| Crystal | Symmetry | Case | Method | Result | experiment |
|---|---|---|---|---|---|
| TlSbTeSe | R3m, no. 160 | temperature: 300 | Boltzmann equation in PET-MAD, on a structure that the potential relaxed and DFT didn't | average fractional linewidth Γ/ω at T = 300 K from the phonon BTE with an ML potential 12.80 % | - |
| KLaW2O8 | I-4, no. 82 | - | r²SCAN | static dielectric constant ε_0 10.8 | - |
| PrH2 | Fm-3m | - | phonons alone in r2SCAN, at 300 K | r2SCAN electron mean free path at 300 K 7.8 nm | - |
| NaPtHg | F-43m, no. 216 | - | r²SCAN | ΔE_f -0.07 eV atom⁻¹ | - |
| Ca2AlVO6 | P21/c | - | r2SCAN+U, of the electrons alone, at long wavelengths | birefringence Δn 0.017; optical refractive index 2.361 | - |
| K2ZnSiS4 | C2/c, no. 15 | - | HSE06 | ΔE_f -1.16 eV atom⁻¹ | - |
| Sr6La2Al5Ta3O24 | R-3m | - | r²SCAN | volume per atom 11.6 Å^3/atom | - |
| Al4SbAs3 | P-43m | - | Boltzmann equation in r2SCAN+rVV10 | ratio of coherence conductivity κ_c to total lattice thermal conductivity κ_L at 300 K (BTE with the r2SCAN functional) 0.40 %; r2SCAN Boltzmann-transport lattice thermal conductivity anisotropy (highest/lowest direction) at 300 K 1.00; lattice contribution to the thermal conductivity along the least conducting axis at 300 K, calculated by solving the BTE with the r²SCAN functional 52.69 W/(m K); mean relative spectral width of the phonon modes at 300 K from Boltzmann transport theory at the r²SCAN level 0.25 %; isotropic average of the lattice thermal conductivity tensor at 300 K (Boltzmann transport, r2SCAN meta-GGA) 52.69 W/(m K); orientationally averaged lattice contribution to the thermal conductivity for a crystallite size of 20 nm at 300 K (vdW-corrected r2SCAN) 6 W/(m K) | - |
| TiMoRe2 | P4/mmm, no. 123 | - | r²SCAN | density 14.22 g/cm³; decomposition energy ΔE_d (compound minus competing phases) 11 meV atom⁻¹; E_coh per atom 6.68 eV atom⁻¹; electronic density of states at the Fermi level N(E_F) 0.36 per eV per atom | - |
| Rh2Sb | Pnma, no. 62 | - | r2SCAN, from the Fermi surface | average plasma frequency 2.45 eV | - |
| Al3SiP2ON7 | Pm | - | r²SCAN | volume per atom 10.8 Å^3/atom | - |
| TiPd5Hg2 | I4/mmm, no. 139 | - | r²SCAN | volume per atom 16.2 Å^3/atom | - |
| Sc4As3Se | Pm-3m | spin-orbit: if heavy | phonons alone in r2SCAN, at 300 K | phonon-limited electrical resistivity at 300 K (r2SCAN, including any spin-orbit correction) 18.18 micro-ohm cm; electron MFP at 300 K (r²SCAN, incl. SOC correction if any) 13.7 nm | - |
| α-TiNBr | - | carriers: electrons | a model fitted to full electron-phonon transport (PBEsol, on bands fitted to HSE06's) | peak n-type power factor (PF) 8 μW/(cm K²) | - |
| Fe2O3 | C2/m, no. 12 | - | r2SCAN+U | G-modulus 66 GPa; Young's modulus of elasticity 175 GPa | Fe2O3 (hematite, R-3c): Young's modulus = 275 GPa; Fe2O3 (trigonal, R-3c): shear modulus = 93 GPa (polycrystal, 293 K) |
| Pb3CrO6 | P2_1, no. 4 | - | HSE06 | magnetic moment 0.00 μB/atom | - |